{"compound": "bare rutile SnO2(110)", "system": "ordered monolayer of the carboxylic acid C5H10O2 (R-COOH → RCOO* + H*, R = butyl, H* on a surface anion)", "method": "BEEF-vdW on rev-vdW-DF2 geometries", "remark": "this kind of calculation missed its lab check; sensitive to the slab's thickness; at one density or more, not every molecule is bonded to the surface; at one density or more, protons moved, so the layer isn't quite the equation's product", "packing density with the lowest energy per molecule (out of 2.33, 3.11 and 4.66) [molecules/nm²]": 2.33}
{"compound": "bare Ir(111)", "system": "ordered monolayer of the alkyne C20H38 (R-C≡CH → RCC* + ½ H2, R = octadecyl)", "method": "optB88-vdW on rev-vdW-DF2 geometries", "remark": "this kind of calculation missed its lab check", "packing density with the lowest energy per molecule (out of 3.93, 4.49 and 5.24) [molecules/nm²]": 3.93}
{"compound": "adsorbate-free Cu(100) surface", "system": "ordered monolayer of the thiol C6HF5S (R-SH → RS* + ½ H2, R = pentafluorophenyl)", "method": "optB88-vdW on rev-vdW-DF2 geometries", "remark": "this kind of calculation missed its lab check; without the metal adatoms that real thiolates bind", "packing density with the lowest energy per molecule (out of 2.63, 3.16 and 3.94) [molecules/nm²]": 3.94}
{"compound": "adsorbate-free Pt(111) surface", "system": "ordered monolayer of the carboxylic acid C13H26O2 (R-COOH → RCOO* + ½ H2, R = dodecyl)", "method": "rev-vdW-DF2", "remark": "this kind of calculation missed its lab check", "packing density with the lowest energy per molecule (out of 3.75, 4.28 and 5) [molecules/nm²]": 4.28}
{"compound": "bare NiAl(110)", "system": "ordered monolayer of the alkyne C6H10 (R-C≡CH → RCC* + ½ H2, R = butyl)", "method": "BEEF-vdW on rev-vdW-DF2 geometries", "remark": "this kind of calculation missed its lab check", "packing density with the lowest energy per molecule (out of 3.46 and 4.33) [molecules/nm²]": 4.33}